Simulation summary

- Ca1 Mg2 O8 P2 (R-3): GGA-PBEsol (remark: without LO-TO splitting) top zone-centre optical mode 1162 cm-1
- LiCaBN2 (I-4m2): N12 (remark: without LO-TO splitting) top zone-centre optical mode 1731 cm-1
- Au1 K1 S1 (Cmcm): GGA-PBEsol (remark: without LO-TO splitting) top zone-centre optical mode 330 cm-1
- Cu8 Ni1 Ru3 (P-3m1), in the Co3NiCu8 lattice: PET-OMat-S (machine-learned potential) (remark: without LO-TO splitting) top zone-centre optical mode 302 cm-1
- Hf1 Mg5 (Cmmm): GGA-PBEsol (remark: without LO-TO splitting) top zone-centre optical mode 259 cm-1
- Al3 Rh1 (Pm-3n): r²SCAN (remark: without LO-TO splitting) top zone-centre optical mode 588 cm-1
- Al5 O3 P3 (Pmm2): HSE (remark: without LO-TO splitting) top zone-centre optical mode 1087 cm-1
- Au1 Ba1 Ga2 Zn1 (Imm2): GGA-PBEsol (remark: without LO-TO splitting) top zone-centre optical mode 175 cm-1
- Ti2 W3 (R-3m), (0001) biaxial strain, ε = +2%: GGA-PBEsol (remark: without LO-TO splitting) top zone-centre optical mode 269 cm-1
- Ba1 Ir1 La1 (P3m1): PET-MAD-S 1.6 (machine-learned potential) (remark: without LO-TO splitting) top zone-centre optical mode 145 cm-1
- Mo1 Ni4 (I4/m), (001) biaxial strain, ε = +1.5%: GGA-PBEsol (remark: without LO-TO splitting) top zone-centre optical mode 259 cm-1
- Al3 Lu2 Pt1 (R-3m): GGA-PBEsol (remark: without LO-TO splitting) top zone-centre optical mode 412 cm-1